With DD-RSH-CAM, we obtain for a neutral Fr vacancy defect in FrPbCO3F (space group P-6m2) (28-atom cell) a theoretical gap between filled and empty levels of 0.000 eV. With vdW-DF3-opt2, we obtain for Si replacing Ga (site 2 of 4) in Ga4Al2P3Sb3 (space group P3m1) (1 in 12) a theoretical gap between filled and empty levels of 0.000 eV.